Simulation summary

## (101) surface of α-cristobalite SiO2 with a single-silanol density of 4.9 nm⁻², C atom (in C6H16O4V; bonded to H, O and 2 C; one of 2 alike) of the adsorbed product of the step O-VO(OiPr)2* + H2O → O-V(OH)2(OiPr)2* (earlier: VO(OiPr)3 binds at O-H and loses OiPr as iPrOH), coverage 0.61 per nm²
HSE06 ΔSCF on r2SCAN+rVV10 geometries results
remark: not checked against measurements; the product may have lower forms
core-level C 1s binding-energy shift (relative to C bonded to H, O and 2 C in gaseous VO(OiPr)3): 0.08 eV